First-principles data

Within SevenNet-0 (machine-learned potential), SnSc2Te4 (R-3m) (remark: doubtful: it includes the strain energy of another functional's geometry) is found to have a heat of formation of -0.96 eV/atom. orthorhombic Tl2Ga2SeTe3 (Fmm2, no. 42) (under biaxial strain of +1% in the (100) plane) was studied in LDA, where its strain energy E_s equals 1.044 meV atom⁻¹ and its mean biaxial stress (tension positive) equals 0.583 GPa. TiFeO3 (R3c) (+0.75% biaxial strain in the (0001) plane) was studied in PBEsol, where its ε_⊥ (normal to the (0001) plane) equals -0.783 %. L12-ordered Fe3Au was studied in r2SCAN, where its lowest zone-center optical phonon frequency (negative if imaginary) equals 110.5 cm-1.